DFT results

crystal & theory & remark & result \\
\hline
P42/nmc ZrO2(001) on Fm-3m TbN(100) & r²SCAN+rVV10 with HSE06 band edges & 4f levels left out & band offset VBM(ZrO2) − VBM(TbN) -3.41 eV; band offset CBM(ZrO2) − CBM(TbN) 1.55 eV \\
orthorhombic AlGaN2 (100) [wurtzite (11-20)] with a TiO2 (101) (I41/amd) overlayer, fit 2 & r²SCAN+rVV10 with HSE06 band edges & - & band offset VBM(TiO2) − VBM(AlGaN2) -1.86 eV; band offset CBM(TiO2) − CBM(AlGaN2) -2.66 eV \\